DFT results

r²SCAN run on hexagonal Cu1 H2 Rh1 in P-6m2, no. 187 finished: magnetic moment = 0.00 μB per atom
r²SCAN run on hexagonal S1 Zr2 in P63/mmc, no. 194 finished: magnetic moment = 0.00 μB per atom
r2SCAN+rVV10 run on cubic LaH3 finished: magnetic moment = 0.00 μB per atom
GGA-PBEsol run on tetragonal Ca1 F6 Zr1 in P42/m, no. 84 finished: magnetic moment = 0.00 μB per atom